Within LDA (VWN), cubic cadmium sulphide in F-43m (+2.25% shear strain between [110] and [001]) is found to have a hole mass (harmonic mean over directions) of 0.263 m_e. Experiment gives unstrained CdS (P63mc) a hole mass of 0.8 m_e (300 K).

Within DFT (LDA), Br3F in Cmc21 (at 6 GPa) is found to have a hole mass (harmonic mean over directions) of 1.302 m_e.